Computed values

With r2SCAN ΔSCF on r2SCAN+rVV10 geometries, we obtain for an O atom (bonded to C, and to Hf of the surface) of intact adsorbed RuCpEt(CO)2 on hydroxylated m-HfO2(-111) slab with 2.3 singly coordinated and 2.3 bridge-bonded OH groups per nm² of surface (adsorbed at a surface density of 0.76 × 10¹⁴ per cm²) (remark: its lab check passed, but had no case like this) a core-level O 1s binding energy (from the vacuum level of the adsorbate-free surface, calibrated to one measured line) of 538.72 eV, a core-level O 1s binding-energy shift (relative to the substrate's own line) of 3.51 eV, an initial-state part of the O 1s shift (relative to the substrate's own line) of 2.88 eV and a final-state (screening) part of the O 1s shift (relative to the substrate's own line) of 0.63 eV.